Computed values

Q: What does optB88-vdW on rev-vdW-DF2 geometries give for an ordered monolayer of the alkyne C10H18 (R-C≡CH → RCC* + ½ H2, R = octyl) on bare Ir(111) surface (grafting density 3.93 molecules/nm², 1 per simulation cell) (remark: not checked against measurements; noisy by about 0.05 eV)?
A: The substrate workfunction (WF) before SAM deposition is 5.77 eV.

Q: What does BEEF-vdW on rev-vdW-DF2 geometries give for an ordered monolayer of the thiol C6H6S (R-SH → RS* + H*, R = phenyl, H* on a surface anion) on pristine (110) face of RuO$_2$ (grafting density 3.4 molecules/nm², 2 per simulation cell) (remark: not checked against measurements; r2SCAN+rVV10's magnetism here may be an artefact)?
A: The substrate workfunction (WF) before SAM deposition is 5.78 eV.

Q: What does r2SCAN+rVV10 on rev-vdW-DF2 geometries give for an ordered monolayer of the thiol C6HF5S (R-SH → RS* + ½ H2, R = pentafluorophenyl) on bare Al(111) (4.15 molecules per nm², 2 per cell) (remark: not checked against measurements)?
A: The substrate workfunction (WF) before SAM deposition is 4.15 eV.

Task: estimate the BEEF-vdW on rev-vdW-DF2 geometries result for an ordered monolayer of the thiol C18H38S (R-SH → RS* + ½ H2, R = octadecyl) on bare Cu(110) surface (grafting density 4.46 molecules/nm², 2 per simulation cell) (remark: not checked against measurements).
Answer: substrate workfunction (WF) before SAM deposition 4.65 eV